| formula | symmetry | case | functional | remark | pairwise interaction energy ΔE_int (positive = repulsive) [eV] |
|---|---|---|---|---|---|
| Cu10In5B5As2S18 | P1, #1 | close pair | MACE-MPA-0 (machine-learned potential) | - | -0.128 |
| Cd4GaP7 | P1, #1 | middle pair | HISS | doubtful: it includes the strain energy of another functional's geometry | -0.220 |
| Cs7KCd4Pb4 | Cm | close pair | BEEF-vdW | doubtful: it includes the strain energy of another functional's geometry | 0.045 |
| Zr2Rh25 | I4/mmm | middle pair | r2SCAN meta-GGA | doubtful | 0.020 |
| Mg11AuZn2Ga2 | P1, #1 | close pair | r2SCAN meta-GGA | doubtful: the reference from which the result counts may be unsound | -0.299 |
| Sr2In4O7N | Pma2, #28 | middle pair | r²SCANh | doubtful: it includes the strain energy of another functional's geometry | 0.091 |
| Ga4Al4ON7 | R3m | middle pair | DFT (PBEsol) | doubtful | 0.231 |
| Mg10NiRh7Bi2 | Imm2 | middle pair | r²SCAN-L | doubtful: it includes the strain energy of another functional's geometry | -0.015 |
| K4Y2Sb2Se7I | Cm, #8 | close pair | DFT (PBEsol) | doubtful | -0.070 |
| Ti9Sc2Al25 | C2, #5 | far pair | HSE12s | doubtful: it includes the strain energy of another functional's geometry | 0.646 |
| Cu7IrAl8O16 | C2/m, #12 | middle pair | HSE06 hybrid DFT | doubtful: it includes the strain energy of another functional's geometry | -0.638 |
| Ta9As2Te16 | P1 | middle pair | PET-OMat-S (machine-learned potential) | doubtful: it includes the strain energy of another functional's geometry | -0.063 |